Calculated properties

Within r2SCAN meta-GGA, the aluminum-phosphorus pair (Al_Si–P_Si) in sinoite (Si2N2O) (charge 0, atom: P with 1 O at 1.52 Å and 3 N at 1.65 Å, part of the defect) is found to have a ground-state q_Bader(P) of 3.56 e.
The magnesium-phosphorus pair (Mg_In–P_In) in zinc-blende InP (charge -1) was studied in r2SCAN meta-GGA, where its Bader charge of one P atom 1.2 Å from the defect center equals -0.75 e, its Bader charge of one P atom 1.6 Å from the defect center equals -0.02 e, its Bader charge of one P atom 2.6 Å from the defect center equals -0.58 e, its Bader charge of one P atom 3.0 Å from the defect center equals -0.75 e, its Bader charge of one In atom 3.3 Å from the defect center equals 0.82 e and its Bader charge of one P atom 3.5 Å from the defect center equals -0.58 e.
Within r2SCAN meta-GGA, phosphorus interstitial migration in Ta2N in No. 162 (at rest P takes a site of N and pushes that atom out, at the highest saddle for diffusion within the (001) plane, P next to 6 Ta and 2 N, host Ta displaced off the lattice sites) is found to have a Bader charge on P of -1.23 e and a P Bader volume of 15.5 Å³.
Zinc incorporated on the gallium sublattice in zinc-blende GaP in No. 216 (charge -1) was studied in r2SCAN meta-GGA, where its avg. Bader charge (4 P sites, 2.3 Å from defect center) equals -0.80 e and its avg. Bader charge (11 Ga sites, 3.8 Å from defect center) equals 0.80 e.
Within r2SCAN meta-GGA, the nitrogen-phosphorus pair (N_O–P_Si) in HfSiO4 in No. 141 (charge -2, atom: P with 1 N at 1.56 Å, 2 O at 1.63 Å and 1 Si at 2.29 Å, part of the defect) is found to have a ground-state q_Bader(P) of 2.20 e.
An interstitial phosphorus atom in TaN in No. 187 (most stable site, P takes a site of N and pushes that atom out, P next to 1 N and 6 Ta, host N displaced off the lattice sites) was studied in r2SCAN meta-GGA, where its Bader charge on P equals -1.03 e and its P Bader volume equals 13.3 Å³.
Within r2SCAN meta-GGA, cleavage through a sheet of P on N sites in the (10-10) plane of GaN in P63mc (wurtzite structure, 1.51 P per nm² or 1 per 4 primitive cells of the plane, neutral cell, cut between atomic planes 1.84 Å apart, with Ga and N outermost on both sides, with P on the relaxed surface after cleaving) is found to have a Bader charge on P of -0.86 e, a shortest phosphorus-gallium distance of 2.22 Å and a P height above the topmost host atom of 0.81 Å.